First-principles data

amorphous InGaZnO4 of low density (5.53 g/cm³), Ga atom (neighbours O at 1.79, 1.85, 1.86 and 1.88 Å; nearest metal Ga at 2.99 Å; 2.33 Å from the defect) at interstitial H (charge +1; as a hydroxyl; nearest metals Ga at 2.3 Å, Zn at 2.6 Å, Zn at 2.7 Å, Ga at 2.9 Å and In at 3.1 Å) by r2SCAN ΔSCF (remark: not checked against measurements; a learned potential made the glass; without the cell's charged background, about 0.2 eV higher per unit of positive charge) => Ga 2p chemical shift in binding energy, referenced to the average of all Ga sites in the defect-free film 0.62 eV
zincblende gallium(III) arsenide (F$\bar{4}$3m), As-on-Ga antisite defect (As$_{\mathrm{Ga}}$), charge +2, atom: Ga with 4 As at 2.43 to 2.51 Å, 4.1 Å from the defect by r2SCAN ΔSCF (remark: such values missed their lab check, which had only other elements; one k-point can split like atoms by about 0.3 eV) => ΔBE(Ga 2p) vs. defect-free bulk 0.51 eV, initial-state term of ΔE$_B$(Ga 2p) (defective minus perfect crystal) 0.53 eV, ΔE$_B$(Ga 2p) due to final-state effects (vs. the pristine host) -0.02 eV
GaN(1$\bar{1}$00) with an overlayer of SiO$_2$, Ga atom (bonded to 4 N at 1.94 to 1.96 Å; 6.3 Å into the GaN from the interface) in a stack by PBEsol ΔSCF on HSE06 geometries (remark: atoms' shifts narrowly missed their lab check; one small model of the interface) => core-level shift (CLS) of Ga 2p from its mean binding energy at interior sites of the GaN 0.00 eV, initial-state component of the gallium 2p chemical shift from the mean peak position inside the GaN 0.00 eV, final-state contribution to the Ga 2p core-level shift relative to the mean line inside the GaN 0.00 eV
amorphous Ga2O3, Ga atom (neighbours O at 1.86, 1.87, 1.88 and 1.90 Å; nearest metal Ga at 2.89 Å; 2.11 Å from the defect) at an O vacancy (charge +2; the missing O was bonded to 3 Ga; nearest metals Ga at 1.9 Å, Ga at 2.0 Å, Ga at 2.1 Å, Ga at 2.7 Å and Ga at 2.9 Å) by HSE06 ΔSCF on r2SCAN geometries (remark: not checked against measurements; a learned potential made the glass; without the cell's charged background, about 0.2 eV higher per unit of positive charge) => Ga 2p chemical shift in binding energy, referenced to the average of all Ga sites in the defect-free film 0.56 eV
non-crystalline In–Ga–Zn oxide with [In]:[Ga]:[Zn] = 4:2:3, Ga atom (with a share of the trapped electrons; neighbours O at 1.87, 1.94, 1.97 and 2.32 Å; nearest metal In at 2.78 Å; 1.45 Å from the defect) at an O vacancy (charge 0; the missing O was bonded to 2 In and 1 Ga; nearest metals Ga at 1.4 Å, In at 1.8 Å, In at 2.3 Å, Zn at 2.7 Å and Zn at 3.4 Å) by LAK ΔSCF on r2SCAN geometries (remark: not checked against measurements; a learned potential made the glass) => Ga 2p chemical shift in binding energy, referenced to the average of all Ga sites in the defect-free film -0.44 eV
non-crystalline In–Ga–Zn oxide with [In]:[Ga]:[Zn] = 2:1:1, Ga atom (neighbours O at 1.83, 1.84, 1.89, 2.02 and 2.25 Å; nearest metal Zn at 2.96 Å), no defects, quench #6 by r2SCAN ΔSCF (remark: not checked against measurements; a learned potential made the glass) => Ga 2p chemical shift in binding energy, referenced to the average of all Ga sites in the defect-free film -0.25 eV
non-crystalline Ga-Zn oxide of metal composition Ga:Zn = 1:2, Ga atom (neighbours O at 1.81, 1.84, 1.86 and 1.88 Å; nearest metal Zn at 2.79 Å; 2.88 Å from the defect) at an O vacancy (charge +2; the missing O was bonded to 2 Ga and 2 Zn; nearest metals Zn at 1.6 Å, Zn at 2.1 Å, Ga at 2.4 Å, Ga at 2.9 Å and Zn at 3.1 Å) by LAK ΔSCF on r2SCAN geometries (remark: not checked against measurements; a learned potential made the glass; includes a lasting rearrangement of the glass; without the cell's charged background, about 0.2 eV higher per unit of positive charge) => Ga 2p chemical shift in binding energy, referenced to the average of all Ga sites in the defect-free film 0.14 eV
wurtzite gallium(III) nitride, substitutional Se on the N site (Se$_{\mathrm{N}}$), charge +1, atom: Ga with 3 N at 1.91 Å and 1 Se at 2.32 Å, 2.3 Å from the defect by r2SCAN ΔSCF (remark: such values missed their lab check, which had only other elements) => ΔBE(Ga 2p) vs. defect-free bulk 0.69 eV, initial-state term of ΔE$_B$(Ga 2p) (defective minus perfect crystal) 0.86 eV, ΔE$_B$(Ga 2p) due to final-state effects (vs. the pristine host) -0.17 eV
non-crystalline In–Ga–Zn oxide with [In]:[Ga]:[Zn] = 3:2:1, Ga atom (neighbours O at 1.85, 1.89, 1.91 and 2.03 Å; H at 1.67 Å; nearest metal Ga at 2.79 Å; 1.67 Å from the defect) at an O vacancy holding one H (charge -1; as H on metal; the missing O was bonded to 2 In and 2 Ga; nearest metals Ga at 2.0 Å, In at 2.1 Å, In at 2.2 Å, Ga at 2.2 Å and In at 3.5 Å) by r2SCAN ΔSCF (remark: not checked against measurements; a learned potential made the glass; metals trap two of the electrons, and in HSE06 such forms are almost never as stable as charge +1; without the cell's charged background, about 0.2 eV higher per unit of positive charge) => Ga 2p chemical shift in binding energy, referenced to the average of all Ga sites in the defect-free film -0.46 eV
amorphous In-Ga-Zn oxide (In:Ga:Zn = 1:1:2), Ga atom (neighbours O at 1.77, 1.78 and 1.83 Å; nearest metal Ga at 2.90 Å; 2.96 Å from the defect) at an O vacancy (charge +2; the missing O was bonded to 1 In, 1 Ga and 2 Zn; nearest metals Zn at 2.4 Å, In at 2.5 Å, Zn at 2.7 Å, Zn at 2.9 Å and Ga at 3.0 Å) by LAK ΔSCF on r2SCAN geometries (remark: not checked against measurements; a learned potential made the glass; includes a lasting rearrangement of the glass; without the cell's charged background, about 0.2 eV higher per unit of positive charge) => Ga 2p chemical shift in binding energy, referenced to the average of all Ga sites in the defect-free film 1.03 eV
amorphous Al2O3 on β-Ga2O3(-201), Ga atom (bonded to 4 O at 1.83 to 1.92 Å; 0.4 Å into the β-Ga2O3 from the interface) in a stack by HSE06 ΔSCF (remark: atoms' shifts narrowly missed their lab check; one small model of the interface; the glass has partly ordered) => E$_B$(Ga 2p) − mean E$_B$(Ga 2p, β-Ga$_2$O$_3$ interior) 0.24 eV
Si$_3$N$_4$/Al$_{0.25}$Ga$_{0.75}$N system (polar Al$_{0.25}$Ga$_{0.75}$N orientations), Ga atom (bonded to 1 H at 1.61 Å and 3 N at 1.96 to 1.98 Å; 0.6 Å into the Al0.25Ga0.75N from the interface at the metal face (0001) of Al0.25Ga0.75N) in a stack by HSE06 ΔSCF (remark: atoms' shifts narrowly missed their lab check; one small model of the interface) => core-level shift (CLS) of Ga 2p from its mean binding energy at interior sites of the Al$_{0.25}$Ga$_{0.75}$N -0.11 eV
amorphous InGaZnO$_4$ with an amorphous HfO$_2$ overlayer, Ga atom (bonded to 3 O at 1.91 to 2.00 Å and 1 In at 2.96 Å; 1.6 Å from the defect's centre; 6.6 Å into the amorphous InGaZnO4 from the interface) at an O vacancy (charge 0; 6.5 Å into the amorphous InGaZnO4 from the interface) in a stack by HSE06 ΔSCF (remark: atoms' shifts narrowly missed their lab check; one small model of the interface) => Ga 2p XPS peak shift toward higher binding energy from the average position inside the amorphous InGaZnO$_4$ before the defect is introduced -0.18 eV
non-crystalline In–Ga–Zn oxide with [In]:[Ga]:[Zn] = 5:1:6, random atom, in the absence of defects by HSE06 ΔSCF on r2SCAN geometries (remark: not checked against measurements; a learned potential made the glass) => average Ga 2p binding energy shift of 8 sites with respect to the Ga average in the defect-free film -0.04 eV, Ga 2p core-level binding energy shift relative to the Ga average in the defect-free film (minimum over 8 sites) -0.21 eV, highest Ga 2p core-level shift among 8 sites, relative to the mean Ga 2p binding energy of the defect-free film 0.15 eV, Ga 2p ΔBE spread (1σ over 8 sites) 0.14 eV, ΔE$_B$(Ga 2p) relative to the Ga average in the defect-free film (mean of the 5 sites coordinated to 4 O) -0.05 eV, ΔE$_B$(Ga 2p) relative to the Ga average in the defect-free film (mean of the 3 sites coordinated to 5 O) -0.02 eV
non-crystalline In–Ga–Zn oxide with [In]:[Ga]:[Zn] = 1:3:2, nearest metal to an H on metal at an O vacancy holding one H (charge -1; with two electrons trapped on metals) by r2SCAN ΔSCF (remark: not checked against measurements; a learned potential made the glass; without the cell's charged background, about 0.2 eV higher per unit of positive charge; some sites may ionize in a larger cell; some sites include a lasting rearrangement of the glass; most sites are probably less stable than at charge +1) => Ga 2p ⟨ΔE$_b$⟩ over 10 Ga sites (zero at the mean Ga binding energy of the film without defects) -0.15 eV, lower end of the range of Ga 2p binding-energy shifts ΔE$_b$ at 10 Ga sites (zero at the Ga mean of the film without defects) -0.46 eV, maximum ΔE$_B$(Ga 2p) over 10 Ga-occupied sites, referenced to the mean for Ga in the defect-free film 0.11 eV, average Ga 2p BE shift for the 7 sites with 3 O and 1 H nearest neighbors (vs. the Ga mean in the defect-free film) -0.21 eV, average Ga 2p BE shift for the 3 sites with 4 O and 1 H nearest neighbors (vs. the Ga mean in the defect-free film) -0.03 eV
non-crystalline In–Ga–Zn oxide with [In]:[Ga]:[Zn] = 1:2:1, Ga atom (with a share of the trapped electrons; neighbours O at 1.88, 1.88 and 1.89 Å; nearest metal In at 2.67 Å; 1.57 Å from the defect) at an O vacancy (charge 0; the missing O was bonded to 1 In, 2 Ga and 1 Zn; nearest metals Ga at 1.6 Å, In at 1.6 Å, Zn at 1.9 Å, Ga at 3.2 Å and Ga at 3.2 Å) by HSE06 ΔSCF on r2SCAN geometries (remark: not checked against measurements; a learned potential made the glass; includes a lasting rearrangement of the glass) => Ga 2p chemical shift in binding energy, referenced to the average of all Ga sites in the defect-free film -0.43 eV
zincblende gallium(III) phosphide (F$\bar{4}$3m), substitutional O on the P site (O$_{\mathrm{P}}$), charge +1, atom: Ga with 3 P at 2.30 Å, 3.1 Å from the defect by r2SCAN ΔSCF (remark: such values missed their lab check, which had only other elements) => ΔBE(Ga 2p) vs. defect-free bulk 0.91 eV, initial-state term of ΔE$_B$(Ga 2p) (defective minus perfect crystal) 0.95 eV, ΔE$_B$(Ga 2p) due to final-state effects (vs. the pristine host) -0.04 eV
non-crystalline In–Ga–Zn oxide with [In]:[Ga]:[Zn] = 2:2:1, Ga atom (neighbours O at 1.90, 1.91, 1.95 and 1.97 Å; H at 1.67 Å; nearest metal Zn at 2.88 Å; 1.67 Å from the defect) at interstitial H (charge -1; as H on metal; nearest metals Ga at 1.7 Å, Zn at 1.7 Å, In at 3.0 Å, Ga at 3.0 Å and In at 3.2 Å) by r2SCAN ΔSCF (remark: not checked against measurements; a learned potential made the glass; usually not the lowest form at this charge; includes a lasting rearrangement of the glass; without the cell's charged background, about 0.2 eV higher per unit of positive charge) => Ga 2p chemical shift in binding energy, referenced to the average of all Ga sites in the defect-free film -0.17 eV
amorphous In-Ga-Zn oxide (In:Ga:Zn = 3:1:1), Ga atom (with a share of the trapped electrons; neighbours O at 1.87, 1.94 and 2.11 Å; nearest metal Zn at 2.33 Å; 1.09 Å from the defect) at an O vacancy holding one H (charge -1; as H on metal; the missing O was bonded to 2 In and 1 Zn; nearest metals Ga at 1.1 Å, Zn at 1.8 Å, Zn at 2.0 Å, In at 3.3 Å and Zn at 3.4 Å) by r2SCAN ΔSCF (remark: not checked against measurements; a learned potential made the glass; it may ionize in a larger cell; metals trap two of the electrons, and in HSE06 such forms are almost never as stable as charge +1; without the cell's charged background, about 0.2 eV higher per unit of positive charge) => Ga 2p chemical shift in binding energy, referenced to the average of all Ga sites in the defect-free film -0.30 eV
non-crystalline In-Ga oxide of metal composition In:Ga = 3:1, Ga atom (neighbours O at 1.81, 1.84, 1.85 and 1.92 Å; nearest metal In at 3.09 Å; 2.06 Å from the defect) at an O vacancy (charge +2; the missing O was bonded to 1 In and 2 Ga; nearest metals Ga at 2.1 Å, In at 2.3 Å, Ga at 2.8 Å, In at 3.4 Å and Ga at 3.4 Å) by r2SCAN ΔSCF (remark: not checked against measurements; a learned potential made the glass; includes a lasting rearrangement of the glass; without the cell's charged background, about 0.2 eV higher per unit of positive charge) => Ga 2p chemical shift in binding energy, referenced to the average of all Ga sites in the defect-free film 0.43 eV
non-crystalline In–Ga–Zn oxide with [In]:[Ga]:[Zn] = 1:4:1, Ga atom (neighbours O at 1.82, 1.87, 1.88 and 1.88 Å; nearest metal Ga at 2.87 Å; 3.72 Å from the defect) at interstitial H (charge +1; as a hydroxyl; nearest metals In at 2.5 Å, In at 2.7 Å, Ga at 3.0 Å, In at 3.2 Å and In at 3.3 Å) by LAK ΔSCF on r2SCAN geometries (remark: not checked against measurements; a learned potential made the glass; without the cell's charged background, about 0.2 eV higher per unit of positive charge) => Ga 2p chemical shift in binding energy, referenced to the average of all Ga sites in the defect-free film 0.34 eV
non-crystalline Ga-Zn oxide of metal composition Ga:Zn = 5:1, Ga atom (neighbours O at 1.83, 1.84, 1.85 and 1.86 Å; nearest metal Ga at 3.05 Å; 2.5 Å from the defect) at interstitial H (charge +1; as a hydroxyl; nearest metals Ga at 2.3 Å, Ga at 2.4 Å, Ga at 2.5 Å, Ga at 2.5 Å and Ga at 3.1 Å) by HSE06 ΔSCF on r2SCAN geometries (remark: not checked against measurements; a learned potential made the glass; without the cell's charged background, about 0.2 eV higher per unit of positive charge) => Ga 2p chemical shift in binding energy, referenced to the average of all Ga sites in the defect-free film 0.37 eV
amorphous InGaZnO$_4$ with an amorphous SiO$_2$ overlayer, Ga atom (bonded to 4 O at 1.81 to 1.88 Å; 0.7 Å into the amorphous InGaZnO4 from the interface) in a stack by HSE06 ΔSCF (remark: atoms' shifts narrowly missed their lab check; one small model of the interface) => core-level shift (CLS) of Ga 2p from its mean binding energy at interior sites of the amorphous InGaZnO$_4$ 0.98 eV
non-crystalline In-Ga oxide of metal composition In:Ga = 1:1, Ga atom (neighbours O at 1.84, 1.88, 1.91 and 1.93 Å; nearest metal Ga at 2.95 Å; 2.35 Å from the defect) at an O vacancy (charge +2; the missing O was bonded to 1 In and 2 Ga; nearest metals Ga at 2.3 Å, Ga at 2.3 Å, Ga at 2.6 Å, Ga at 2.8 Å and In at 3.1 Å) by HSE06 ΔSCF on r2SCAN geometries (remark: not checked against measurements; a learned potential made the glass; without the cell's charged background, about 0.2 eV higher per unit of positive charge) => Ga 2p chemical shift in binding energy, referenced to the average of all Ga sites in the defect-free film 0.61 eV